Calculated properties

According to r2SCAN+rVV10, triclinic Zn(IO$_3$)$_2$·2H$_2$O [No. 2] has a depth of the self-trapped hole's level of 2.02 eV and a hole self-trapping energy of 0.529 eV.
According to r²SCAN, monoclinic Na$_2$ZrGeO$_5$ [No. 14] has a depth of the self-trapped hole's level of 2.35 eV and a hole self-trapping energy of 0.909 eV.
At the r2SCAN+rVV10 level, triclinic MgS$_2$O$_7$ (magnesium disulfate) [No. 2] shows a depth of the self-trapped hole's level of 2.55 eV and a hole self-trapping energy of 1.02 eV.
According to r²SCAN, monoclinic Mg$_7$Al$_{22}$O$_{40}$ [No. 8] has a depth of the self-trapped hole's level of 2.39 eV and a hole self-trapping energy of 1.06 eV.
At the r²SCAN level, HT-clinoenstatite magnesium metasilicate shows a depth of the self-trapped hole's level of 2.34 eV and a hole self-trapping energy of 0.915 eV.
At the r²SCAN level, orthorhombic Mg$_2$AlSbN$_4$ [No. 31] shows a depth of the self-trapped hole's level of 0.62 eV and a hole self-trapping energy of 0.24 eV.
At the r2SCAN+rVV10 level, monoclinic B$_2$S$_3$ (boron trisulfide) [No. 14] shows a depth of the self-trapped hole's level of 0.50 eV and a hole self-trapping energy of 0.082 eV.
According to r2SCAN+rVV10, tetragonal BaNd$_2$ZnO$_5$ [No. 140] has a depth of the self-trapped hole's level of 1.16 eV and a hole self-trapping energy of 0.35 eV.
According to r²SCAN, ilmenite-type lithium metaarsenate has a depth of the self-trapped hole's level of 2.34 eV and a hole self-trapping energy of 0.95 eV.
At the r²SCAN level, monoclinic SrGa$_2$O$_4$ (strontium gallate) [No. 14] shows a depth of the self-trapped hole's level of 2.88 eV and a hole self-trapping energy of 1.203 eV.
At the r²SCAN level, monoclinic InNbO$_4$ (indium orthoniobate) [No. 12] shows a depth of the self-trapped hole's level of 1.76 eV and a hole self-trapping energy of 0.636 eV.
At the r²SCAN level, alpha-strontium metasilicate shows a depth of the self-trapped hole's level of 2.38 eV and a hole self-trapping energy of 0.904 eV.
According to r²SCAN, rhombohedral Ba$_3$Mo$_2$O$_9$ [No. 167] has a depth of the self-trapped hole's level of 2.12 eV and a hole self-trapping energy of 0.802 eV.
According to r²SCAN, monoclinic HfF$_4$ (hafnium fluoride) [No. 15] has a depth of the self-trapped hole's level of 4.36 eV and a hole self-trapping energy of 1.73 eV.
At the r²SCAN level, rhombohedral MgSn(BO$_3$)$_2$ [No. 148] shows a depth of the self-trapped hole's level of 1.92 eV and a hole self-trapping energy of 0.70 eV.
At the r²SCAN level, double perovskite tricalcium tellurate shows a depth of the self-trapped hole's level of 1.93 eV, a hole self-trapping energy of 0.73 eV and a depth of the level of a hole self-trapped on O of 1.93 eV.